First-principles data

Formula	Symmetry	Case	Method	Remark	Result
amorphous 1:3:6 indium-gallium-zinc oxide	-	O atom (bonded to 1 Ga and 2 Zn; 2.67 Å from the defect) at interstitial H (charge -1; as H on metal; nearest metals Ga at 1.6 Å, Zn at 2.0 Å, Zn at 2.1 Å, Zn at 3.2 Å and Zn at 3.3 Å)	HSE06 on r2SCAN geometries	such values missed their lab check; a learned potential made the glass; usually not the lowest form at this charge; the sign means little, as η is near 1	¹⁷O NMR quadrupolar coupling parameter C_Q -4.83 MHz
the gas-phase reaction Si(NHEt)(NMe2)3 → SiH(NMe2)3 + HN=CHMe	-	-	transition-state theory on ωB97M(2)//PBE0-D3(BJ)	not checked against measurements	log10 of the first-order rate coefficient at the high-pressure limit, in s⁻¹, at 200 °C -22.9; log10 of the first-order rate coefficient at the high-pressure limit, in s⁻¹, at 300 °C -16.7; log10 of the first-order rate coefficient at the high-pressure limit, in s⁻¹, at 400 °C -12.3
substitutional W at the Ru site 1.3 Å below the Al-terminated RuAl(100) surface	-	-	rev-vdW-DF2	this method missed its lab check on pure metals	formation energy of substitutional W on the Ru site (referenced to the elemental solids) 2.17 eV; E_seg (vs. equivalent site 4.3 Å deep, negative when this site is preferred) 0.89 eV
indium nitride	P6₃mc, No. 186	glide by [0001] on the (101̄0) slip plane, glide plane in the 2.05 Å interlayer gap	HSE06 on r2SCAN geometries	not checked against measurements; a relaxation didn't converge; the cell has little or no gap; the crystal came apart on this path, so it's no barrier to slip	γus (normal relaxation only) 3260 mJ/m²
EuGe2-type CaSi2	P-3m1	r2SCAN structure	hybrid DFT (HSE06)	-	average Fermi velocity 7.59 ×10⁵ m/s
cubic BAs	F-43m	Co on B's site	hybrid DFT (HSE06)	-	dNN(Co–As) at q = +1 2.25 Å; Co displacement from the ideal lattice site, charge state +1 0.02 Å; dNN(Co–As) at q = 0 2.23 Å; Co displacement from the ideal lattice site, charge state 0 0.01 Å; dNN(Co–As) at q = -1 2.22 Å; Co displacement from the ideal lattice site, charge state -1 0.02 Å
β-silicon nitride	P6₃/m, No. 176	C atom occupying a N lattice site, most stable configuration of each charge state	DD-r2SCAN	not checked against measurements	lowest diagonal component of the elastic dipole tensor in its principal axes, for charge state +1 and a Fermi level at the valence band edge (positive if it swells the crystal) -13.5 eV; second-largest principal value of the elastic dipole tensor Pij at q = +1 with the Fermi level at the valence band edge (positive sign for expansion) 9.6 eV; P_max(q = +1, EF = E_VBM), largest eigenvalue of the elastic dipole tensor (positive = expansion) 9.6 eV
polar orthorhombic (Pca21) HfO2 with Ca on 3.12% of the cation sites and compensating vacancies on 1.56% of the O sites	-	(111) film at +3% biaxial strain, one quasi-random Hf31CaO63 cell, single domain, axis 1 the long one and 3 along the polarization as counted from fluorite	r2SCAN+rVV10	functionals disagree widely	clamped-ion piezoelectric coefficient e33 0.55 C/m²; internal-strain term of e33 -1.97 C/m²
(0001) surface of GaN with hydrogen coverage outside the reaction site and a single aluminum atom in the nearest like top-layer position not bonded to that site	-	reaction NH3(g) + CH3* → NH2* + CH4(g) (exchange with a surface group; the molecule's H atom bonds to the surface group's C atom, and the rest of the molecule stays on the surface) at a surface Ga atom, 3/4 ML H, with an H-terminated Ga neighbour, 1.05 nm² supercell	ωB97M-V//r2SCAN+rVV10	not checked against measurements	activation energy from the adsorbed state 1.71 eV; ΔETS with reactants at infinite separation as reference -0.32 eV; reverse reaction barrier relative to the adsorbed product state 0.36 eV
EtI adsorbed on hydroxylated monoclinic ZrO2(-111), with 4.5 bridging OH per nm²	-	coverage 0.75 × 10¹⁴ cm⁻², molecular state	r2SCAN+rVV10	-	deformation energy of the substrate 0.06 eV; deformation energy of the adsorbate 0.00 eV; interaction energy of the strained adsorbate and surface in the distortion/interaction analysis -0.81 eV; nonlocal correlation contribution to the adsorption energy (dispersion) -0.35 eV
LuCoC2	Amm2	r2SCAN structure, axes a < b < c	r2SCAN+SOC + Boltzmann transport with a constant mean free path	the same calculation in r2SCAN missed its lab check; so anisotropic that a polycrystal's value can lie far from the mean	Hall carrier density at 295 K from the absolute value of the average Hall coefficient 5.07 ×10²² cm⁻³; Hall mobility μH at 295 K per nanometer of mean free path 0.571 cm²/Vs
gaseous Si(NH2)(OMe)	-	name: amido(methoxo)silicon	PBE0-D3(BJ)//ωB97X-D3(BJ)	not checked against measurements	vertical ionisation energy (VIE) 8.75 eV; AIE 8.21 eV